DFT results

* LaLuNb2O8 [Cm, monoclinic]: HSE06 hybrid DFT calculated band gap 4.3 eV
* Fe2Zn2Ge [P-3m1, trigonal]: PBEsol+DMFT calculated band gap 0.0 eV
* GaAlAsSb [P3m1]: HSE06 hybrid DFT calculated band gap 0.4 eV
* Hf4RhCd [P4/mmm, tetragonal]: PBEsol+DMFT calculated band gap 0.0 eV